Task: estimate the revPBE result for wurtzite NiO (with the lattice vectors of ZnO).
Answer: density of states within about 0.2 eV of the Fermi energy 0.846 states/eV per atom, Fermi-surface average of v_F 1.983 10⁵ m/s, electron spin polarization in an energy window around E_F -83.85 % and maximum local spin moment 1.549 Bohr magnetons
When unstrained NiO (Fm-3m) is measured, the ordered moment is 2 μB (for Ni, bulk).

Task: estimate the SCAN result for ordered Ta₀.₆Nb₀.₄C (space group C2/m) (+1.2% biaxial strain parallel to (001)).
Answer: density of states within about 0.2 eV of the Fermi energy 0.326 states/eV per atom